Within r²SCAN+rVV10, RbBaNbSe4 [P21/m] is found to have an occupied Se 4p band centre relative to the VBM of -1.58 eV.
CuAsCl [R-3m] was studied in r²SCAN+rVV10, where its occupied Cl 3p band centre relative to the VBM equals -4.34 eV.
BaCuSi2P3 [P21/m] was studied in DFT (r2SCAN), where its occupied P 3p band centre relative to the VBM equals -3.13 eV.
Within r²SCAN+rVV10, Sn3TeSeS [No. 11] is found to have an occupied Te 5p band centre relative to the VBM of -2.38 eV, a number of electrons in occupied 4p states per Se atom of 4.5, an occupied Se 4p band centre relative to the VBM of -3.07 eV, a number of electrons in occupied 3p states per S atom of 4.6 and an occupied S 3p band centre relative to the VBM of -3.70 eV.
InLi2RbCl6 [No. 148] was studied in r²SCAN+rVV10, where its occupied Cl 3p band centre relative to the VBM equals -1.04 eV.
Within r²SCAN+rVV10, Ac6AsP5 [No. 12] is found to have an occupied As 4p band centre relative to the VBM of -1.20 eV, a number of electrons in occupied 3p states per P atom of 3.9 and an occupied P 3p band centre relative to the VBM of -1.28 eV.
GeI3Cl [No. 31] was studied in r²SCAN+rVV10, where its occupied Cl 3p band centre relative to the VBM equals -2.82 eV.
Ba2SiSe2S2 [No. 11] was studied in r²SCAN+rVV10, where its occupied S 3p band centre relative to the VBM equals -1.91 eV.